Relaxed structures from a DFT study of these cases:
- (ethylcyclopentadienyl)(pyrrolyl)ruthenium adsorbed on bare Pt(111)
- the reaction Ru(EtCp)(NC4H4) → C11H12NRu* + H* (by C-H scission; Ru(EtCp)(NC4H4) = (ethylcyclopentadienyl)(pyrrolyl)ruthenium) on bare Pt(111)
- the reaction Ru(EtCp)(NC4H4) → Ru(EtCp)* + NC4H4* (Ru(EtCp)(NC4H4) = (ethylcyclopentadienyl)(pyrrolyl)ruthenium) on bare Pt(111)
- the reaction Ru(EtCp)(NC4H4) → Ru(NC4H4)* + EtCp* (Ru(EtCp)(NC4H4) = (ethylcyclopentadienyl)(pyrrolyl)ruthenium) on bare Pt(111)

They can include metastable forms and reference structures, such as a clean host or a free molecule. Learned potentials proposed many of the starting structures, and made any amorphous part.

A slab (C11H13NPt64Ru), relaxed in r2SCAN+rVV10 with the first 32 atoms held:
90
Lattice="11.1024 0 0 -5.5512 9.615 0 0 0 30" pbc="T T F"
Pt 0 1.602 6
Pt 2.776 1.602 6
Pt 5.551 1.602 6
Pt 8.327 1.602 6
Pt -1.388 4.006 6
Pt 1.388 4.006 6
Pt 4.163 4.006 6
Pt 6.939 4.006 6
Pt -2.776 6.41 6
Pt 0 6.41 6
Pt 2.776 6.41 6
Pt 5.551 6.41 6
Pt -4.163 8.814 6
Pt -1.388 8.814 6
Pt 1.388 8.814 6
Pt 4.163 8.814 6
Pt 1.388 0.801 8.266
Pt 4.163 0.801 8.266
Pt 6.939 0.801 8.266
Pt 9.715 0.801 8.266
Pt 0 3.205 8.266
Pt 2.776 3.205 8.266
Pt 5.551 3.205 8.266
Pt 8.327 3.205 8.266
Pt -1.388 5.609 8.266
Pt 1.388 5.609 8.266
Pt 4.163 5.609 8.266
Pt 6.939 5.609 8.266
Pt -2.776 8.012 8.266
Pt 0 8.012 8.266
Pt 2.776 8.012 8.266
Pt 5.551 8.012 8.266
Pt -1.382 2.401 10.526
Pt 1.389 2.403 10.546
Pt 4.172 2.403 10.507
Pt 6.941 2.4 10.505
Pt -2.764 4.798 10.524
Pt 2.767 4.79 10.54
Pt 5.554 4.819 10.497
Pt -4.153 7.213 10.518
Pt -1.387 7.187 10.515
Pt 1.404 7.199 10.506
Pt 4.187 7.23 10.498
Pt -2.758 9.6 10.521
Pt -0.01 9.598 10.535
Pt 2.782 9.61 10.494
Pt 0.013 0.058 10.558
Pt 0.013 4.782 10.558
Pt 2.829 1.555 12.775
Pt 5.57 1.585 12.804
Pt 8.304 1.573 12.788
Pt -1.476 3.996 12.821
Pt 4.232 3.998 12.804
Pt 6.91 4.001 12.799
Pt 0.076 6.439 12.765
Pt 2.839 6.427 12.788
Pt 5.563 6.423 12.809
Pt -4.172 8.826 12.787
Pt 1.436 8.82 12.788
Pt 4.19 8.828 12.803
Pt 1.533 3.985 12.899
Pt -2.798 6.377 12.855
Pt -1.382 8.762 12.862
Pt -0.012 1.671 12.99
C -0.068 2.695 14.856
C -1.108 3.786 14.854
Ru -1.225 6.989 14.942
C 1.201 3.46 14.968
H 3.409 0.225 15.266
H 2.11 3.005 15.346
H -2.071 3.604 15.328
C 0.831 4.804 15.313
N -0.475 5.012 15.27
H 6.084 0.433 15.397
H -0.226 1.849 15.531
H 1.518 5.609 15.543
H 1.971 7.996 15.483
H -3.877 7.841 15.762
C -1.922 8.927 15.804
C -2.851 7.885 16.097
C 1.897 8.671 16.342
C 0.58 9.433 16.305
H 2.739 9.363 16.274
C -0.64 8.577 16.355
C -2.172 6.896 16.869
C -0.808 7.326 17.025
H 6.079 0.517 17.151
H -2.603 5.98 17.24
H 2.01 8.089 17.26
H -0.031 6.781 17.538
